First-principles data

With r²SCAN, we obtain for an interstitial Pd atom (Pd_i) in rock-salt magnesium monoxide (in the lowest form on its migration path) (remark: not checked against measurements) a lowest eigenvalue of the elastic dipole tensor in charge state +2, with the Fermi level at the VBM (positive for lattice expansion) of 13.3 eV, a second-largest principal value of the elastic dipole tensor Pij at q = +2 with the Fermi level at the valence band edge (positive sign for expansion) of 40.3 eV and a highest elastic dipole principal value for the defect with charge +2, Fermi level at the top of the valence band (expansion positive) of 44.0 eV.

With r²SCAN, we obtain for a pair made of O at a substitutional site and Mg at a substitutional site (O_C–Mg_C) in cubic diamond (carbon) (in its lowest form at each charge) (remark: the spin is unsure) a P_min (q = 0), lowest principal value of the elastic dipole tensor Pij (P > 0 for expansion) of 24.5 eV, a second-largest principal component of the elastic dipole tensor for charge state 0 (positive if the defect expands the lattice) of 33.3 eV and a largest principal value of the elastic dipole tensor in charge state 0 (positive for lattice expansion) of 45.5 eV.

With r²SCAN, we obtain for a pair made of an Al-site vacancy and a Zn-on-Al substitution (V_Al–Zn_Al) in wurtzite aluminium nitride (No. 186) (in its lowest form at each charge) (remark: the spin is unsure; not checked against measurements) a P_min (q = 0), lowest principal value of the elastic dipole tensor Pij (P > 0 for expansion) of 10.2 eV, a second-largest principal component of the elastic dipole tensor for charge state 0 (positive if the defect expands the lattice) of 12.1 eV and a largest principal value of the elastic dipole tensor in charge state 0 (positive for lattice expansion) of 12.7 eV.

Calculations on Se on Si's site next to Se on Si's site in diamond cubic Si (Fd-3m) (in its lowest form at each charge) with DD-r²SCAN yield a P_min (q = 0), lowest principal value of the elastic dipole tensor Pij (P > 0 for expansion) of 4.1 eV, a second-largest principal component of the elastic dipole tensor for charge state 0 (positive if the defect expands the lattice) of 4.1 eV and a largest principal value of the elastic dipole tensor in charge state 0 (positive for lattice expansion) of 8.3 eV.

Calculations on a pair made of a Zr-on-Al substitution and a Ca-on-Al substitution (Zr_Al–Ca_Al) in α-aluminum(III) oxide (No. 167) (in its lowest form at each charge) with r²SCAN (remark: the supercell may bias an open shell's anisotropy; not checked against measurements) yield a lowest eigenvalue of the elastic dipole tensor in charge state -1, with the Fermi level at the VBM (positive for lattice expansion) of 23.8 eV, a second-largest principal value of the elastic dipole tensor Pij at q = -1 with the Fermi level at the valence band edge (positive sign for expansion) of 49.2 eV and a highest elastic dipole principal value for the defect with charge -1, Fermi level at the top of the valence band (expansion positive) of 49.2 eV.

With DD-r²SCAN, we obtain for a pair made of an interstitial H atom and a Mg-on-Si substitution (H_i–Mg_Si) in beta-trisilicon tetranitride (No. 176) (in its lowest form at each charge) (remark: the pair may not be bound; not checked against measurements) a lowest eigenvalue of the elastic dipole tensor in charge state -3, with the Fermi level at the VBM (positive for lattice expansion) of 18.5 eV, a second-largest principal value of the elastic dipole tensor Pij at q = -3 with the Fermi level at the valence band edge (positive sign for expansion) of 24.0 eV and a highest elastic dipole principal value for the defect with charge -3, Fermi level at the top of the valence band (expansion positive) of 29.0 eV.

With HSE06, we obtain for a pair made of a P-site vacancy and a Sn-on-In substitution (V_P–Sn_In) in zinc-blende indium monophosphide (No. 216) (in its lowest form at each charge) a lowest eigenvalue of the elastic dipole tensor in charge state +2, with the Fermi level at the VBM (positive for lattice expansion) of 3.1 eV, a second-largest principal value of the elastic dipole tensor Pij at q = +2 with the Fermi level at the valence band edge (positive sign for expansion) of 3.4 eV and a highest elastic dipole principal value for the defect with charge +2, Fermi level at the top of the valence band (expansion positive) of 3.4 eV.

Calculations on interstitial Ge in zinc-blende GaAs (F-43m) (in the lowest form on its migration path) with r²SCAN (remark: this method missed its lab check) yield a P_min (q = 0), lowest principal value of the elastic dipole tensor Pij (P > 0 for expansion) of 7.8 eV, a second-largest principal component of the elastic dipole tensor for charge state 0 (positive if the defect expands the lattice) of 10.7 eV and a largest principal value of the elastic dipole tensor in charge state 0 (positive for lattice expansion) of 21.5 eV.

Calculations on a pair made of a Ta-on-Hf substitution and a Mg-on-Hf substitution (Ta_Hf–Mg_Hf) in monoclinic hafnium(IV) oxide (No. 14) (in its lowest form at each charge) with DD-r²SCAN (remark: the supercell may bias an open shell's anisotropy; not checked against measurements) yield a lowest eigenvalue of the elastic dipole tensor in charge state -2, with the Fermi level at the VBM (positive for lattice expansion) of -6.5 eV, a second-largest principal value of the elastic dipole tensor Pij at q = -2 with the Fermi level at the valence band edge (positive sign for expansion) of -1.1 eV and a highest elastic dipole principal value for the defect with charge -2, Fermi level at the top of the valence band (expansion positive) of 6.2 eV.

Calculations on a pair made of a Sc-on-Si substitution and a Mg-on-Si substitution (Sc_Si–Mg_Si) in 4H-carborundum (No. 186) (in its lowest form at each charge) with HSE06 (remark: the spin is unsure; not checked against measurements) yield a P_min (q = 0), lowest principal value of the elastic dipole tensor Pij (P > 0 for expansion) of 20.7 eV, a second-largest principal component of the elastic dipole tensor for charge state 0 (positive if the defect expands the lattice) of 26.1 eV and a largest principal value of the elastic dipole tensor in charge state 0 (positive for lattice expansion) of 26.8 eV.

With DD-r²SCAN, we obtain for a pair made of a Sr-on-La substitution and a F-on-O substitution (Sr_La–F_O) in rhombohedral lanthanum aluminium oxide (No. 167) (in its lowest form at each charge) (remark: rough, as the host's stress is far from linear; the supercell may bias an open shell's anisotropy; depends on the cell's size; not checked against measurements) a lowest eigenvalue of the elastic dipole tensor in charge state +1, with the Fermi level at the VBM (positive for lattice expansion) of -7.3 eV, a second-largest principal value of the elastic dipole tensor Pij at q = +1 with the Fermi level at the valence band edge (positive sign for expansion) of 2.6 eV and a highest elastic dipole principal value for the defect with charge +1, Fermi level at the top of the valence band (expansion positive) of 10.4 eV.

With HSE06, we obtain for Rh on Ga's site in zinc-blende GaP (F-43m) (in its lowest form at each charge) (remark: not checked against measurements) a lowest eigenvalue of the elastic dipole tensor in charge state +1, with the Fermi level at the VBM (positive for lattice expansion) of -4.5 eV, a second-largest principal value of the elastic dipole tensor Pij at q = +1 with the Fermi level at the valence band edge (positive sign for expansion) of -4.0 eV and a highest elastic dipole principal value for the defect with charge +1, Fermi level at the top of the valence band (expansion positive) of 2.5 eV.

Calculations on a Ni-on-Sn substitution (Ni_Sn) in rutile tin(IV) oxide (No. 136) (in its lowest form at each charge) with DD-r²SCAN (remark: not checked against measurements) yield a P_min (q = 0), lowest principal value of the elastic dipole tensor Pij (P > 0 for expansion) of -18.2 eV, a second-largest principal component of the elastic dipole tensor for charge state 0 (positive if the defect expands the lattice) of -15.5 eV and a largest principal value of the elastic dipole tensor in charge state 0 (positive for lattice expansion) of -12.7 eV.

With HSE06, we obtain for a pair made of a Ti-on-Hf substitution and a Mg-on-Hf substitution (Ti_Hf–Mg_Hf) in hafnium zirconate (HfZrO4) (No. 7) (an ordered alloy, in its lowest form at each charge) (remark: the pair may not be bound; the supercell may bias an open shell's anisotropy; not checked against measurements) a lowest eigenvalue of the elastic dipole tensor in charge state -3, with the Fermi level at the VBM (positive for lattice expansion) of -1.8 eV, a second-largest principal value of the elastic dipole tensor Pij at q = -3 with the Fermi level at the valence band edge (positive sign for expansion) of 7.1 eV and a highest elastic dipole principal value for the defect with charge -3, Fermi level at the top of the valence band (expansion positive) of 7.9 eV.

With r²SCAN, we obtain for a Mg-vacancy complex (V_Ag–Mg_Ag) in metallic silver (Ag) (No. 225) (in the lowest form on its migration path) (remark: the same calculation in PBEsol missed its lab check) a minimum principal component of the elastic dipole tensor (positive = expansive) of -3.4 eV, a middle principal value of the elastic dipole tensor Pij (positive = expands the crystal) of -3.2 eV and a largest principal value of the elastic dipole tensor (positive for lattice expansion) of -3.2 eV.

Calculations on Mn on Ga's site next to Zn on Ga's site in wurtzite GaN (P63mc) (in its lowest form at each charge) with HSE06 (remark: not checked against measurements) yield a lowest eigenvalue of the elastic dipole tensor in charge state -1, with the Fermi level at the VBM (positive for lattice expansion) of 0.6 eV, a second-largest principal value of the elastic dipole tensor Pij at q = -1 with the Fermi level at the valence band edge (positive sign for expansion) of 5.7 eV and a highest elastic dipole principal value for the defect with charge -1, Fermi level at the top of the valence band (expansion positive) of 5.9 eV.

Calculations on a vanadium-on-Ge substitution in rutile germanium(IV) oxide (No. 136) (in its lowest form at each charge) with DD-r²SCAN (remark: the supercell may bias an open shell's anisotropy; not checked against measurements) yield a lowest eigenvalue of the elastic dipole tensor in charge state -1, with the Fermi level at the VBM (positive for lattice expansion) of 4.6 eV, a second-largest principal value of the elastic dipole tensor Pij at q = -1 with the Fermi level at the valence band edge (positive sign for expansion) of 9.8 eV and a highest elastic dipole principal value for the defect with charge -1, Fermi level at the top of the valence band (expansion positive) of 11.4 eV.

With HSE06, we obtain for a pair made of a Si-on-Zr substitution and a N-on-O substitution (Si_Zr–N_O) in monoclinic zirconium(IV) oxide (in its lowest form at each charge) (remark: not checked against measurements) a lowest eigenvalue of the elastic dipole tensor in charge state +3, with the Fermi level at the VBM (positive for lattice expansion) of -6.8 eV, a second-largest principal value of the elastic dipole tensor Pij at q = +3 with the Fermi level at the valence band edge (positive sign for expansion) of 0.1 eV and a highest elastic dipole principal value for the defect with charge +3, Fermi level at the top of the valence band (expansion positive) of 1.8 eV.

Calculations on a pair made of a S-on-O substitution and an Al-on-Si substitution (S_O–Al_Si) in alpha-quartz silicon(IV) oxide (No. 154) (in its lowest form at each charge) with r²SCAN (remark: not checked against measurements) yield a lowest eigenvalue of the elastic dipole tensor in charge state -1, with the Fermi level at the VBM (positive for lattice expansion) of 3.6 eV, a second-largest principal value of the elastic dipole tensor Pij at q = -1 with the Fermi level at the valence band edge (positive sign for expansion) of 5.5 eV and a highest elastic dipole principal value for the defect with charge -1, Fermi level at the top of the valence band (expansion positive) of 12.1 eV.

With r²SCAN, we obtain for a Sb-on-Ga substitution (Sb_Ga) in CuAu-I ordered InGaAs2 (an ordered alloy, in its lowest form at each charge) (remark: not checked against measurements) a lowest eigenvalue of the elastic dipole tensor in charge state +2, with the Fermi level at the VBM (positive for lattice expansion) of 4.3 eV, a second-largest principal value of the elastic dipole tensor Pij at q = +2 with the Fermi level at the valence band edge (positive sign for expansion) of 9.3 eV and a highest elastic dipole principal value for the defect with charge +2, Fermi level at the top of the valence band (expansion positive) of 9.3 eV.

With r²SCAN, we obtain for a pair made of a Zr-on-Ga substitution and a N-on-O substitution (Zr_Ga–N_O) in β-gallium sesquioxide (No. 12) (in its lowest form at each charge) (remark: not checked against measurements) a P_min (q = 0), lowest principal value of the elastic dipole tensor Pij (P > 0 for expansion) of 11.1 eV, a second-largest principal component of the elastic dipole tensor for charge state 0 (positive if the defect expands the lattice) of 12.2 eV and a largest principal value of the elastic dipole tensor in charge state 0 (positive for lattice expansion) of 14.2 eV.

With r²SCAN, we obtain for a pair made of a Sb-site vacancy and a Zn-on-Ga substitution (V_Sb–Zn_Ga) in cubic gallium(III) antimonide (in its lowest form at each charge) (remark: not checked against measurements) a P_min (q = 0), lowest principal value of the elastic dipole tensor Pij (P > 0 for expansion) of -12.2 eV, a second-largest principal component of the elastic dipole tensor for charge state 0 (positive if the defect expands the lattice) of -2.7 eV and a largest principal value of the elastic dipole tensor in charge state 0 (positive for lattice expansion) of -1.6 eV.

Calculations on a pair made of an Y-on-Hf substitution and an Y-on-Hf substitution (Y_Hf–Y_Hf) in hafnium(IV) silicate (HfSiO4) (No. 141) (in its lowest form at each charge) with r²SCAN (remark: the pair may not be bound; not checked against measurements) yield a lowest eigenvalue of the elastic dipole tensor in charge state -2, with the Fermi level at the VBM (positive for lattice expansion) of 26.9 eV, a second-largest principal value of the elastic dipole tensor Pij at q = -2 with the Fermi level at the valence band edge (positive sign for expansion) of 27.4 eV and a highest elastic dipole principal value for the defect with charge -2, Fermi level at the top of the valence band (expansion positive) of 29.8 eV.

With r²SCAN, we obtain for B on Si's site next to P on Si's site in Si2N2O (Cmc21) (in its lowest form at each charge) (remark: the pair may not be bound; not checked against measurements) a lowest eigenvalue of the elastic dipole tensor in charge state -2, with the Fermi level at the VBM (positive for lattice expansion) of -7.0 eV, a second-largest principal value of the elastic dipole tensor Pij at q = -2 with the Fermi level at the valence band edge (positive sign for expansion) of 2.3 eV and a highest elastic dipole principal value for the defect with charge -2, Fermi level at the top of the valence band (expansion positive) of 9.4 eV.